Computed values

crystal	symmetry	case	theory	result
orthorhombic ordered Ga$_{0.5}$Al$_{0.5}$N	Pmn2$_{1}$, No. 31	-	PBEsol	cell parameter a 3.146 Å; cell length b 5.447 Å; unit-cell parameter c 5.093 Å; theoretical density 4.746 g/cm^3; nearest-neighbor distance averaged over all atoms 1.902 Å; mean Ga–neighbor distance (4 nearest neighbors) 1.944 Å
trigonal Sn$_{2}$Re$_{2}$AsS$_{7}$	P3m1, No. 156	pair in the close arrangement	PBE+D3(BJ)	cell parameter a 6.803 Å; unit-cell parameter c 11.71 Å; shortest As···As pair distance d$_{min}$ 3.162 Å
trigonal Ga$_{3}$As$_{2}$Sb	P3m1, No. 156	-	PBEsol	cell parameter a 4.130 Å; unit-cell parameter c 10.11 Å
FeIn2O4	Fd-3m	-	PBEsol	cell parameter a 8.957 Å; theoretical density 6.460 g/cm^3; nearest-neighbor distance averaged over all atoms 2.063 Å; mean Fe–neighbor distance (4 nearest neighbors) 2.008 Å
ZnSnN2	R3m	-	PBE	cell parameter a 3.425 Å; unit-cell parameter c 16.63 Å; theoretical density 6.255 g/cm^3; nearest-neighbor distance averaged over all atoms 2.065 Å; separation of the closest pair of atoms 2.036 Å
R8 Ge	-	Si$_{\mathrm{Ge}}$ center (site 1 of 2), substituted fraction x = 1/32	PBE	cell parameter a 9.992 Å; unit-cell parameter c 5.970 Å; doped-site bond distance d$_{avg}$, averaged over the 4 nearest neighbours 2.472 Å; per-atom volume change ΔV/V$_{0}$ -0.599 %
monoclinic ordered In$_{0.375}$Ga$_{0.5}$Al$_{0.125}$N	Pm, No. 6	C$_{\mathrm{N}}$ center (site 4 of 8), 12.5% C substitution	PBE	cell parameter a 5.819 Å; cell length b 3.318 Å; unit-cell parameter c 11.00 Å; doped-site bond distance d$_{avg}$, averaged over the 4 nearest neighbours 2.095 Å; per-atom volume change ΔV/V$_{0}$ 1.403 %
HfSeS	P-3m1	Bi substituting for Hf (next to 6 Se), 1 in 12	PBE+D3(BJ)	cell parameter a 3.679 Å; unit-cell parameter c 23.77 Å; doped-site bond distance d$_{avg}$, averaged over the 6 nearest neighbours 2.858 Å; per-atom volume change ΔV/V$_{0}$ 1.754 %